sinoite (Si2N2O), missing O atom neighboring a N-on-O antisite defect, lowest formation energy configuration for each q
functional: r2SCAN meta-GGA
remark: not checked against measurements
(-/0) CTL above the VBM: 1.46 eV
dε(0/-1)/dP, referenced to the VBM: 7 meV/GPa
pressure coefficient of the energy separation from the (0/-1) level up to the CBM: 59 meV/GPa

zinc blende ZnS, substitutional Sn on the Zn site, lowest formation energy configuration for each q
functional: r2SCAN meta-GGA
remark: not checked against measurements
(0/+) CTL above the VBM: 1.36 eV
dε(+1/0)/dP, referenced to the VBM: 17 meV/GPa
pressure coefficient of the energy separation from the (+1/0) level up to the CBM: 42 meV/GPa

Si2CN4 (Aea2), substitutional Ta on the C site
functional: DD-RSH-CAM
remark: spin-orbit coupling matters here, and is left out; less sure for a partly filled d or f shell; this method missed its lab check
(+/2+) CTL above the VBM: 1.43 eV
(+/2+) CTL below the CBM: 6.03 eV
(-/+) CTL above the VBM: 4.21 eV
(-/+) CTL below the CBM: 3.24 eV

rutile GeO2 (P42/mnm), substitutional vanadium on the Ge site, lowest formation energy configuration for each q
functional: r2SCAN meta-GGA
remark: not checked against measurements
(0/+) CTL above the VBM: 0.39 eV
dε(+1/0)/dP, referenced to the VBM: 1 meV/GPa
pressure coefficient of the energy separation from the (+1/0) level up to the CBM: 50 meV/GPa

Bi3SbTe6 (R-3m), interstitial Li atom, ordered alloy
functional: r2SCAN+rVV10 with HSE06 band edges + a hydrogenic model with r2SCAN's band mass
remark: a lower state may be missing; spin-orbit coupling matters here, and is left out; this method missed its lab check
(0/+) CTL above the VBM: 0.70 eV
(0/+) CTL below the CBM: 0.00 eV

cubic CeO2, interstitial Au atom
functional: G₀W₀@r2SCAN + r2SCAN relaxation energies
remark: a lower state may be missing; spin-orbit coupling matters here, and is left out; less sure for a partly filled d or f shell; r2SCAN misplaces the host's 4f levels; the host's gap may be too narrow; not converged with the cell's size; not checked against measurements
(+/3+) CTL above the VBM: 1.48 eV

corundum (Al2O3), substitutional Y on the Al site neighboring substitutional Y on the Al site, lowest formation energy configuration for each q
functional: DD-r2SCAN
remark: not checked against measurements
(-/0) CTL above the VBM: 9.15 eV
dε(0/-1)/dP, referenced to the VBM: 21 meV/GPa
pressure coefficient of the energy separation from the (0/-1) level up to the CBM: 29 meV/GPa

monoclinic Ga2O3, interstitial Cl atom
functional: r2SCAN with HSE06 band edges
remark: a lower state may be missing; the carriers may be the host's own; a charge may not be stable; the host's gap may be too narrow
(+/2+) CTL above the VBM: 0.55 eV
(+/2+) CTL below the CBM: 3.64 eV